| Crystal | Functional | Remark | Harmonic-oscillator adsorption free energy at 10 Pa, 200 °C [eV] | Harmonic-oscillator adsorption free energy at 10 Pa, 300 °C [eV] | Harmonic-oscillator adsorption free energy at 10 Pa, 400 °C [eV] |
|---|---|---|---|---|---|
| NH2CH2CH2NH2 adsorbate on the Al/Ni-terminated NiAl(110) facet | rev-vdW-DF2 | this method missed its lab check on binding energies | -0.12 | 0.16 | 0.44 |
| CH3NCH2(ads) on RuAl(100) with Al termination | rev-vdW-DF2 | this method missed its lab check on binding energies | -0.29 | -0.02 | 0.25 |
| SiF3N(CH3)2 on Si-terminated hexagonal MoSi2(10-11) | optB88-vdW//rev-vdW-DF2 | the same calculation in rev-vdW-DF2 missed its lab check on binding energies | 0.65 | 0.91 | 1.16 |
| CH2NH adsorbed on Ni/Si-terminated NiSi(111) | r²SCAN+rVV10//rev-vdW-DF2 | the same calculation in rev-vdW-DF2 missed its lab check on binding energies | -1.38 | -1.10 | -0.82 |
| CH3NH2(ads) on the mixed Si–Ti termination of C54-TiSi2(131) (unit cell edges a < b < c) | RPBE//rev-vdW-DF2 | the same calculation in rev-vdW-DF2 missed its lab check on binding energies | 0.17 | 0.41 | 0.64 |
| CH3CHCH2 adsorbed on Rh(111) | r²SCAN+rVV10//rev-vdW-DF2 | the same calculation in rev-vdW-DF2 missed its lab check on binding energies; the slab's lower magnetic state isn't used | -0.28 | -0.03 | 0.23 |
| CH3C(CH2)CH3 adsorbed on Mo(321) | rev-vdW-DF2 | this method missed its lab check on binding energies | -0.44 | -0.19 | 0.07 |
| (CH3)2NNH2 adsorbed on W(110) | RPBE//rev-vdW-DF2 | the same calculation in rev-vdW-DF2 missed its lab check on binding energies | 0.67 | 0.95 | 1.22 |